Simulation summary

formula	system	theory	remark	result
zinc blende GaSb	Ga-vacancy pair (Ga$_\text{Sb}$–Vac$_\text{Sb}$), charge -1, atom: Sb with 4 Ga at 2.65 to 2.68 Å, 4.3 Å from the defect	r²SCAN	-	ground-state partial charge on antimony from Bader analysis -0.32 e; shift in the QTAIM atomic charge of Sb from its value in the defect-free crystal -0.01 e
Si(100)-(2×1), with one H on each dimer atom	Sb atom (in C4H10O2Sb; bonded to 2 O, and to Si of the surface) of the adsorbed product of the step Si-H* + Sb(OEt)3 → Si-Sb(OEt)2* + EtOH, coverage 0.85 per nm²	r2SCAN on r2SCAN+rVV10 geometries	the product may have lower forms	initial-state Bader charge of Sb (no core hole) 1.25 e